Computed values

Calculations on NaBaLaBr6 (P3) (+1% biaxial strain in the (0001) plane) with DFT-PBEsol yield a mean atomic volume of 29.9 Å3/atom.